Simulation summary

Formula, Symmetry, System, Theory, Remark, Valence band maximum below the vacuum level [eV], experiment
(001) BiGaNi2Zr2 surface, I-42d, "outermost layer 2 Ni, subsurface Zr, from the bulk band edges", HSE06, -, 4.30, -
(001) strontium pyroantimonate surface, Imma, "outermost layer a half layer of O, subsurface a half layer of Sr2Sb2, a half layer of O and O, from the bulk band edges", r2SCAN, -, 6.40, -
(11-20) terbium(III) formate surface, R3m, "outermost layer O, subsurface H, C and O, from the bulk band edges", HSE06, 4f levels left out, 7.52, -
AgCd2GaS4, Pmn21, "(100) surface, ending in AgGaS2 over S, from the bulk band edges", r2SCAN, -, 6.19, -
(110) AgCuIn2Te4 surface, I-4, "outermost layer CuInTe2, subsurface Te, from the bulk band edges", r2SCAN+rVV10, -, 5.00, -
(10-2) AlNbO5Sr surface, C2/c, "outermost layer 2 O, subsurface SrAlNbO, from the bulk band edges", r2SCAN, -, 6.96, -
(110) F6FeSn surface, P-1, "outermost layer F, subsurface 2 F, from the bulk band edges", r2SCAN+U, -, 7.05, -
(001) Cr2O6Te surface, P4_2/mnm, "outermost layer CrO2, subsurface TeO2, from the bulk band edges", r2SCAN+U, -, 5.40, -
(110) zinc-blende aluminium phosphide surface, -, "outermost layer AlP, subsurface AlP, from the bulk band edges", HSE06, -, 6.19, -
(01-12) chromium trifluoride surface, R-3c, "outermost layer a half layer of F, subsurface F and Cr, from the bulk band edges", HSE06, -, 10.61, -
14H-SiC, P3m1, "(10-11) surface, ending in SiC (out of Si3C3) over Si, C (out of SiC), Si (out of SiC), C, Si2C2 (out of Si3C3), Si, SiC, C, Si, C, SiC2 (out of Si2C2) and Si3C3, from the bulk band edges", HSE06, -, 5.99, SiC (phase not stated): ionisation energy 6.46 eV (p-type; sum of electron affinity and band gap)
(10-10) C3Ca3IrN3 surface, P6_3/m, "outermost layer N, subsurface Ca, from the bulk band edges", r2SCAN, -, 3.35, -
(001) perrierite-type O22Si4Sr4Ti5 surface, C2/m, "outermost layer 2 O, subsurface Ti4O4, from the bulk band edges", r2SCAN, -, 8.50, -
Ga3AlSb4, P-43m, "(210) surface, ending in half a plane of Sb over GaAl, from the bulk band edges", HSE06, -, 4.74, -
(010) AsIn4P3 surface, Amm2, "outermost layer In2AsP, subsurface In2P2, from the bulk band edges", HSE06, -, 5.45, -
(100) AlLa3MgO8Sr surface, Amm2, "outermost layer a half layer of O, subsurface SrLaAlO2, from the bulk band edges", r2SCAN, -, 5.79, -
(001) BaFO4Ru surface, P-1, "outermost layer 2 O, subsurface Ru, from the bulk band edges", r2SCAN, -, 5.26, -
(101) Ba8H2OSb4 surface, I4/mmm, "outermost layer a half layer of BaO, subsurface Ba, from the bulk band edges", HSE06, -, 2.57, -
(100) indium(II) selenide surface, Pnnm, "outermost layer Se, subsurface In and Se, from the bulk band edges", HSE06, -, 6.65, -
(101) As2S2Se surface, P2_1/c, "outermost layer a half layer of As2S2, subsurface AsSeS, from the bulk band edges", HSE06, -, 5.88, -
(001) H2I3O9Rb surface, P1, "outermost layer IO (out of IO2), subsurface H (out of HI) and O, from the bulk band edges", HSE06, -, 6.85, -
LaGeS3, P21/c, "(010) surface, ending in half a plane of S over half a plane of S, La, Ge, S, S, Ge, La and 2 S, from the bulk band edges", r2SCAN, -, 6.18, -
BaY2O4, Fd-3m, "(100) surface, ending in half a plane of Ba over 2 O, from the bulk band edges", r2SCAN, -, 4.49, -
(001) orthorhombic perovskite strontium zirconium oxide surface, Pnma, "outermost layer 2 O, subsurface O, from the bulk band edges", HSE06, -, 6.97, -
(10-14) Ba2ClN surface, R-3m, "outermost layer Ba, subsurface NCl, from the bulk band edges", HSE06, -, 2.77, -
MgHg2Cd2Te5, I-4m2, "(001) surface, ending in half a plane of Hg over Te and Hg, from the bulk band edges", HSE06, -, 5.32, -
Ti2Ni2GaSb, I-42d, "(101) surface, ending in TiSb over Ni and TiGa, from the bulk band edges", HSE06, -, 4.66, -
BaInAlF6, P3m1, "(11-20) surface, ending in 2 F over BaInAlF2, from the bulk band edges", r2SCAN, -, 5.80, -
(010) Cu2Nb8O21 surface, C2/m, "outermost layer a half layer of Cu, subsurface 6 O, from the bulk band edges", r2SCAN, -, 5.90, -
(131) Ca6SSe5 surface, C2/m, "outermost layer Ca6SSe5, subsurface Ca6SSe5, from the bulk band edges", HSE06, -, 5.21, -
Zr2Ru3Sb2, R3m, "(01-15) surface, ending in Sb over Ru, from the bulk band edges", HSE06, -, 4.07, -
(101) hafnium titanate surface, I-4m2, "outermost layer O, subsurface Hf, from the bulk band edges", r2SCAN, -, 6.31, -